CoSi film grown by thermal ALD from successive Co<sub>2</sub>(CO)<sub>8</sub>, SiCl<sub>4</sub> and H<sub>2</sub> exposures, in that order, on Co/Si-terminated CoSi(100), doses: 10 Pa for 2 s then 100 Pa for 10 s then 100 Pa for 10 s, with 5 s purges by a mean-field microkinetic model on r2SCAN+rVV10//rev-vdW-DF2 (worse than guessing on published processes) (remark: this model missed its lab check; growth from the precursor alone may be false; the model has no sink for the precursor's carbon, so any that stays limits growth; the slab's lower magnetic state isn't used; unlimited, CVD-like growth from an endless supply of gas, off the film's composition, with solid C favoured) => net Co growth per cycle at 200 °C 5.0 atoms/nm², net Si growth per cycle at 200 °C 0.24 atoms/nm², net Co growth per cycle at 300 °C 2700 atoms/nm², net Si growth per cycle at 300 °C 1.5 atoms/nm², net Co growth per cycle at 400 °C 160000 atoms/nm², net Si growth per cycle at 400 °C 1.6 atoms/nm²
thermal ALD of CoSi2 on Si-terminated CoSi2(111) from CoCp(CO)2, then SiH4, then H2, doses: 10 Pa for 2 s then 100 Pa for 10 s then 100 Pa for 10 s, with 5 s purges by a mean-field microkinetic model on rev-vdW-DF2 (worse than guessing on published processes) (remark: this model missed its lab check; growth from the precursor alone may be false; the model has no sink for the precursor's carbon, so any that stays limits growth; self-limited growth) => net Co growth per cycle at 300 °C 2.5 atoms/nm², net Si growth per cycle at 300 °C 4.9 atoms/nm², net Co growth per cycle at 400 °C 3.0 atoms/nm², net Si growth per cycle at 400 °C 6.0 atoms/nm²